Simulation summary

crystal  lab value  functional  remark  result
α-AlAsO₄ (0001)/trigonal AlPO₄ (0001)  -  r2SCAN+rVV10 with HSE06 band edges  -  valence band offset Ev(AlAsO₄) − Ev(AlPO₄) -0.337 eV; conduction band offset Ec(AlAsO₄) − Ec(AlPO₄) -1.95 eV
hexagonal AlN (112̄0)/SiO₂ (101) (P4₁2₁2), coincidence cell 2  -  r2SCAN+rVV10 with HSE06 band edges  -  valence band offset Ev(AlN) − Ev(SiO₂) 2.27 eV; conduction band offset Ec(AlN) − Ec(SiO₂) 0.362 eV
cubic PbTe (110)/cubic BeSe (110), coincidence cell 2  -  r2SCAN+rVV10 with HSE06 band edges  -  valence band offset Ev(PbTe) − Ev(BeSe) 1.16 eV; conduction band offset Ec(PbTe) − Ec(BeSe) -1.80 eV
cubic Rb₂O (100)/tetragonal Sr₄As₂O (001)  -  r2SCAN+rVV10 with HSE06 band edges  -  valence band offset Ev(Rb₂O) − Ev(Sr₄As₂O) -3.45 eV; conduction band offset Ec(Rb₂O) − Ec(Sr₄As₂O) -2.45 eV
tetragonal Sr₃Ti₂O₇ (001)/rock-salt MgO (100)  -  r2SCAN+rVV10 with HSE06 band edges  -  valence band offset Ev(Sr₃Ti₂O₇) − Ev(MgO) 0.856 eV; conduction band offset Ec(Sr₃Ti₂O₇) − Ec(MgO) -2.38 eV
I41/amd TiO2(101) on F-43m InP(110)  -  r2SCAN+rVV10 with HSE06 band edges  -  valence band offset Ev(TiO₂) − Ev(InP) -1.82 eV; conduction band offset Ec(TiO₂) − Ec(InP) 0.387 eV
P63mc CdBr2(0001) [4H polytype] on I41/amd Mg2NF(001)  -  r2SCAN+rVV10 with HSE06 band edges  -  valence band offset Ev(CdBr₂) − Ev(Mg₂NF) -2.83 eV; conduction band offset Ec(CdBr₂) − Ec(Mg₂NF) -2.62 eV
rock-salt MgO (100)/rhombohedral RbNdS₂ (0001)  -  r2SCAN+rVV10 with HSE06 band edges  4f levels left out  valence band offset Ev(MgO) − Ev(RbNdS₂) -3.79 eV; conduction band offset Ec(MgO) − Ec(RbNdS₂) -0.172 eV
Fm-3m KCl(100) on Immm CsS(101), fit 2  -  r2SCAN+rVV10 with HSE06 band edges  -  valence band offset Ev(KCl) − Ev(CsS) -2.60 eV; conduction band offset Ec(KCl) − Ec(CsS) 1.29 eV
P63mc CdS(10-10) on Pm-3m BaSnO3(100)  -  r2SCAN+rVV10 with HSE06 band edges  -  valence band offset Ev(CdS) − Ev(BaSnO₃) 1.65 eV; conduction band offset Ec(CdS) − Ec(BaSnO₃) 1.26 eV
cubic BaTe (100)/spinel MgIn₂S₄ (100)  -  r2SCAN+rVV10 with HSE06 band edges  -  valence band offset Ev(BaTe) − Ev(MgIn₂S₄) 1.84 eV; conduction band offset Ec(BaTe) − Ec(MgIn₂S₄) 1.16 eV
hexagonal CdSe (112̄0)/tetragonal ZrO₂ (001)  -  r2SCAN+rVV10 with HSE06 band edges  -  valence band offset Ev(CdSe) − Ev(ZrO₂) 2.39 eV; conduction band offset Ec(CdSe) − Ec(ZrO₂) -1.84 eV
4H SiC(11-20) on P63mc AlN(11-20)  -  r2SCAN+rVV10 with HSE06 band edges  -  valence band offset Ev(SiC) − Ev(AlN) 2.00 eV; conduction band offset Ec(SiC) − Ec(AlN) -0.502 eV
cubic LiCl (100)/tetragonal NiF₂ (100)  -  r2SCAN+rVV10 with HSE06 band edges  -  valence band offset Ev(LiCl) − Ev(NiF₂) 0.769 eV; conduction band offset Ec(LiCl) − Ec(NiF₂) 2.67 eV
cubic KMgF₃ (100)/TiO₂ (100) (P4₂/mnm)  -  r2SCAN+rVV10 with HSE06 band edges  -  valence band offset Ev(KMgF₃) − Ev(TiO₂) -1.98 eV; conduction band offset Ec(KMgF₃) − Ec(TiO₂) 4.44 eV
hexagonal GaS (0001)/rhombohedral InSe (0001)  -  r2SCAN+rVV10 with HSE06 band edges  -  valence band offset Ev(GaS) − Ev(InSe) -0.392 eV; conduction band offset Ec(GaS) − Ec(InSe) 0.762 eV
rock-salt LiI (110)/tetragonal SrS₂ (112), coincidence cell 2  -  r2SCAN+rVV10 with HSE06 band edges  -  valence band offset Ev(LiI) − Ev(SrS₂) -1.36 eV; conduction band offset Ec(LiI) − Ec(SrS₂) 1.23 eV
cubic Rb₂S (110)/orthorhombic Rb₂S₃ (100)  -  r2SCAN+rVV10 with HSE06 band edges  -  valence band offset Ev(Rb₂S) − Ev(Rb₂S₃) 0.300 eV; conduction band offset Ec(Rb₂S) − Ec(Rb₂S₃) 0.865 eV
F-43m GaAs(110) on F-43m ZnSe(110)  the interface of GaAs with ZnSe: valence band offset = 1 eV (GaAs's edge is the higher, approximate value), conduction band offset = 0.05 eV (in size, crystalline ZnSe on GaAs(100), photoemission)  r2SCAN+rVV10 with HSE06 band edges  -  valence band offset Ev(GaAs) − Ev(ZnSe) 1.03 eV; conduction band offset Ec(GaAs) − Ec(ZnSe) -0.00771 eV
orthorhombic LaYO₃ (110)/6H SiC (0001)A, coincidence cell 2  -  r2SCAN+rVV10 with HSE06 band edges  -  valence band offset Ev(LaYO₃) − Ev(SiC) -1.96 eV; conduction band offset Ec(LaYO₃) − Ec(SiC) 1.49 eV
cubic LiCl (100)/orthorhombic MgSiN₂ (010)  -  r2SCAN+rVV10 with HSE06 band edges  -  valence band offset Ev(LiCl) − Ev(MgSiN₂) -1.49 eV; conduction band offset Ec(LiCl) − Ec(MgSiN₂) 0.820 eV
cubic PbS (111)/rhombohedral Al₂O₃ (0001)  -  r2SCAN+rVV10 with HSE06 band edges  -  valence band offset Ev(PbS) − Ev(Al₂O₃) 3.93 eV; conduction band offset Ec(PbS) − Ec(Al₂O₃) -3.83 eV
orthorhombic SrSi₆N₈ (100)/trirutile MgSb₂O₆ (100)  -  r2SCAN+rVV10 with HSE06 band edges  -  valence band offset Ev(SrSi₆N₈) − Ev(MgSb₂O₆) 1.70 eV; conduction band offset Ec(SrSi₆N₈) − Ec(MgSb₂O₆) 2.87 eV
cubic Na₂Se (111)/rhombohedral Ba₃As₂O₈ (0001)  -  r2SCAN+rVV10 with HSE06 band edges  -  valence band offset Ev(Na₂Se) − Ev(Ba₃As₂O₈) 2.83 eV; conduction band offset Ec(Na₂Se) − Ec(Ba₃As₂O₈) -0.492 eV
monoclinic LuNbO₄ (010)/tetragonal HfO₂ (001)  -  r2SCAN+rVV10 with HSE06 band edges  -  valence band offset Ev(LuNbO₄) − Ev(HfO₂) 0.194 eV; conduction band offset Ec(LuNbO₄) − Ec(HfO₂) -0.907 eV
hexagonal CaIn₂P₂ (0001)/cubic Si (111), coincidence cell 3  -  r2SCAN+rVV10 with HSE06 band edges  -  valence band offset Ev(CaIn₂P₂) − Ev(Si) 0.584 eV; conduction band offset Ec(CaIn₂P₂) − Ec(Si) 0.610 eV
hexagonal GaN (112̄0)/monoclinic AlGa₃N₄ (010) [wurtzite (11-20)]  the interface of GaN with Al0.25Ga0.75N: conduction band offset = 0.36 eV (in size)  r2SCAN+rVV10 with HSE06 band edges  -  valence band offset Ev(GaN) − Ev(AlGa₃N₄) 0.176 eV; conduction band offset Ec(GaN) − Ec(AlGa₃N₄) -0.357 eV
cubic Li₂Te (111)/cubic CdS (110)  -  r2SCAN+rVV10 with HSE06 band edges  -  valence band offset Ev(Li₂Te) − Ev(CdS) 0.513 eV; conduction band offset Ec(Li₂Te) − Ec(CdS) 1.32 eV
tetragonal MgF₂ (110)/tetragonal SnO₂ (100)  -  r2SCAN+rVV10 with HSE06 band edges  -  valence band offset Ev(MgF₂) − Ev(SnO₂) -1.87 eV; conduction band offset Ec(MgF₂) − Ec(SnO₂) 4.90 eV
rhombohedral KBrO₃ (112̄0)/orthorhombic K₂PtS₂ (011)  -  r2SCAN+rVV10 with HSE06 band edges  -  valence band offset Ev(KBrO₃) − Ev(K₂PtS₂) -3.84 eV; conduction band offset Ec(KBrO₃) − Ec(K₂PtS₂) -1.46 eV
Fm-3m MgSe(100) on Immm Li2PdO2(001)  -  r2SCAN+rVV10 with HSE06 band edges  -  valence band offset Ev(MgSe) − Ev(Li₂PdO₂) 1.50 eV; conduction band offset Ec(MgSe) − Ec(Li₂PdO₂) 0.786 eV
Fm-3m LiI(100) on F-43m AlAs(100)  -  r2SCAN+rVV10 with HSE06 band edges  -  valence band offset Ev(LiI) − Ev(AlAs) -0.962 eV; conduction band offset Ec(LiI) − Ec(AlAs) 2.02 eV